Compound  Symmetry  Theory  Remark  Result
Ni3Pd  Fmmm  hybrid DFT (HSE06)  doubtful: the run may have ended in a false, metastable or unconverged electronic or spin state  DOS within ~0.4 eV of E_F 0.442 states/eV per atom; spin polarisation near the Fermi level -54.37 %
YAg3P  No. 99  DFT (PBEsol)  -  DOS within ~0.4 eV of E_F 0.365 states/eV per atom; Γ-point frequency of the computational cell's topmost phonon branch 302.6 cm^-1